Computed values

Q: What does hybrid DFT (HSE06) give for a Sc_La center in hexagonal La2O3 (charge -1, spin 1/2, about Cs symmetry, nucleus: La with 7 O at 2.36 to 2.87 Å, 3.8 Å from the atom with the most spin, mean of 2 alike) (remark: the cell is far too small for this state)?
A: The Voronoi atomic spin population ρ is 0.061 electrons, the p-orbital spin population in the atom's PAW sphere is 0.002 electrons, the d-orbital spin population in the atom's PAW sphere is 0.025 electrons and the f-orbital spin population in the atom's PAW sphere is 0.008 electrons.